Si solute at the Rh Σ5(310)[001] STGB (fcc), replacing Rh, 4.38 solute atoms per nm² by r2SCAN meta-GGA -> nearest-neighbor Si-Rh distance (shortest) 2.32 angstrom, Q<sub>Bader</sub> of solute Si 1.06 e, Δδ<sub>n</sub> (normal expansion, relative to clean GB) -0.19 angstrom